formula; symmetry; system; functional; workfunction [eV]; observed
fcc Au(100); -; terminated by Au over Au; DFT (r2SCAN); 5.11; work function = 5.22 eV (fcc, single crystal, (100) face)
Ti2Pt2AlSb(001); I-42d; terminated by half a layer of Pt over Ti2AlSb; DFT (r2SCAN); 4.19; -
Cu2ZnSnTe3Se(010); Cm; terminated by half a layer of CuTe over ZnSnTeSe; r2SCAN+rVV10; 4.95; -
ScTiRu2(110); Fm-3m; terminated by ScTiRu2 over ScTiRu2; DFT (r2SCAN); 4.19; -
Sr2GdO4(101); Pbam; terminated by O over O and Sr; DFT (r2SCAN); 3.82; -
Sc6FeTe2(0001); P-62m; terminated by Sc3Te2 over Sc3Fe; DFT (r2SCAN); 3.19; -
Ca13Rh2(132); P-1; terminated by 3 Ca (out of Ca13Rh2) over Ca10Rh2 (out of Ca13Rh2) and Ca13Rh2; DFT (r2SCAN); 2.63; -
GdMg3; Fm-3m; (111) surface, ending in Mg over Mg and Mg; DFT (r2SCAN); 3.24; -
InTaSe2(10-11); P-6m2; terminated by In over Se; DFT (r2SCAN); 4.59; -
ZrCu5; F-43m; (111) surface, ending in half a plane of Cu over Cu and Zr; DFT (r2SCAN); 4.45; -
LaPt; Cmcm; (010) surface, ending in La over Pt; DFT (r2SCAN); 2.48; -
Rh2Sn(100); Pnma; terminated by Rh over Rh and Sn; DFT (r2SCAN); 4.47; -
Co4Ga3Al(100); P4/mmm; terminated by 4 Co over Ga3Al; DFT (r2SCAN); 4.40; -
C15 CaPt2(110); Fd-3m; terminated by half a layer of Pt over CaPt; DFT (r2SCAN); 4.07; -
Heusler Fe2TiSn(111); Fm-3m; terminated by half a layer of Sn over Fe; DFT (r2SCAN); 4.47; -
Ca2Pd2Al(001); C2/c; terminated by Ca over 2 Pd; DFT (r2SCAN); 2.58; -